Calculated properties

β-Si3N4(0001) with 6.0 NH2 and 6.0 NH per nm², band of the bend of NH bonded to two Si (the lower in wavenumber of 2 such; one mode per cell) at the reacting site after the step N-H* + SiMe2(NMe2)2 → N-SiMe(NMe2)2* + CH4, 1.5 nm² cell by GGA-PBEsol (remark: not checked against measurements; the product may have lower forms) => IIR per cell (E ⊥ surface) 61 km/mol
H-terminated Si(110) (apart from the reaction site), band of the Si-Si stretch of SiH2 bonded to two Si (mixed with the Si-Si stretch of SiH3 bonded to Si; motion of the slab's own bonds; one mode per cell) at the reacting site before the step Si2H5* → SiH* + SiH4(g) (at two bonded surface atoms (Si-Si2H5 and Si-H)), simulation cell of 1.3 nm² by r²SCAN+rVV10 (remark: not checked against measurements; this method's intensities are noisy on Si and Ge, and weak ones by twofold or more; less sure, as it couples to atoms that were held) => IIR per cell (E ⊥ surface) 0.0 km/mol
(101)-oriented alpha-cristobalite SiO2 with 4.9 Q3 Si-OH surface sites per nm², band of the Mo-N stretch of N bonded to two C and Mo (mixed with the rock of CH3 bonded to C; skeletal bend at Mo bonded to three N and O; one mode per cell) at the reacting site after the step O-H* + Mo(NtBu)2(NMe2)2 → O-Mo(NtBu)2(NMe2)* + HNMe2, simulation cell of 1.6 nm² by GGA-PBEsol (remark: not checked against measurements; the product may have lower forms; rough, from few k-points) => total in-plane IR intensity per cell (both components added) 24 km/mol
H-saturated Si0.5Ge0.5(100)-(2×1) with one H per dimerized surface atom, band of the Si-H stretch of SiH bonded to two Ge and Si (one mode per cell) at the reacting site before the step Si-H* + MoO2Cl2 → Si-MoO2Cl* + HCl, simulation cell of 1.2 nm² by rev-vdW-DF2 (remark: not checked against measurements; one random arrangement of the alloy) => IIR per cell (E ⊥ surface) 17 km/mol
hydroxyl-covered (0001) face of alpha-Al2O3 with 15.3 bridged OH groups/nm², band of the rock of CH3 bonded to Si (mixed with the antisymmetric Si-C stretch of CH3 bonded to Si; the 3rd highest in wavenumber of 3 such; 2 modes per cell) at the reacting site after the step O-H* + SiMe3(NMe2) → O-SiMe3* + HNMe2, simulation cell of 1.4 nm² by GGA-PBEsol (remark: not checked against measurements; the product may have lower forms; rough, from few k-points) => total in-plane IR intensity per cell (both components added) 49 km/mol
(3 OH + H2O)/GaN(0001) with one adsorbate atop every surface Ga, band of the O-H stretch of hydrogen-bonded OH2 bonded to Ga (the highest in wavenumber of 5 such; one mode per cell), simulation cell of 1.0 nm² by r²SCAN+rVV10 (remark: not checked against measurements; the slab has an unscreened polarization field) => IIR per cell (E ⊥ surface) 2.7 km/mol
AlN(10-10), with one F on each top Al and one H on each top N, band of the antisymmetric Al-N stretch of NH bonded to three Al (mixed with the skeletal bend at NH bonded to three Al; skeletal bend at Al bonded to F and three N; 7 modes per cell), 0.9 nm² cell by GGA-PBEsol (remark: not checked against measurements; rough, from few k-points) => total in-plane IR intensity per cell (both components added) 2000 km/mol
(OH + H)/Ge(100)-(2×1) with one pair on every dimer and all pairs oriented alike along the row, band of the bend of OH bonded to Ge (2 modes per cell) at the reacting site after the step O-H* + MoO2Cl2 → O-MoO2Cl* + HCl, simulation cell of 1.3 nm² by rev-vdW-DF2 (remark: not checked against measurements; the product may have lower forms) => IIR per cell (E ⊥ surface) 20 km/mol
hydroxylated monoclinic HfO2(-111), with 2.3 terminal OH and 2.3 bridging OH per nm², band of the bend of OH bonded to two Hf (the higher in wavenumber of 2 such; 2 modes per cell) at the reacting site before the step O-H* + HfBr4 → O-HfBr3* + HBr, 1.3 nm² cell by GGA-PBEsol (remark: not checked against measurements) => IIR per cell (E ⊥ surface) 0.7 km/mol
Ru(0001) with no preadsorbed species, band of the twist of NH2 bonded to N and Ru (mixed with the rock of NH2 bonded to N and Ru; one mode per cell) at the reacting site after the step N2H4 → NHNH2* + H* (N2H4 dissociates at a bond to H), simulation cell of 1.0 nm² by GGA-PBEsol (remark: not checked against measurements; the product may have lower forms) => IIR per cell (E ⊥ surface) 0.0 km/mol